## orthorhombic ClOTl (001) (Pmmn, no. 59), against: water
band alignment in DD-RSH-CAM (as a correction to r²SCAN) results
margin for making hydrogen at pH 7 by DD-RSH-CAM: -2.23 eV
margin for making oxygen at pH 7 by DD-RSH-CAM: 3.97 eV
limiting margin for splitting neutral water by DD-RSH-CAM: -2.23 eV